r²SCAN+rVV10 gives the reaction O-WF5* + Me2NNH2 → O-WF4(NHNMe2)* + HF (co-reactant's ligand exchange; following O-H* + WF6 → O-WF5* + HF; the grafted W is bonded to one O of the surface) on α-cristobalite SiO2(101) at a hydroxyl coverage of 4.9 nm⁻² (one OH per silanol Si) (1.63 nm² cell) a change in zero-point energy from the adsorbed initial state to the transition state of -0.16 eV, a zero-point correction to E_TS − E(separated reactants) of -0.13 eV, a ΔE_ZPE for reactant adsorption before reaction of 0.03 eV and a ΔZPVE from isolated reactants to isolated products of -0.13 eV.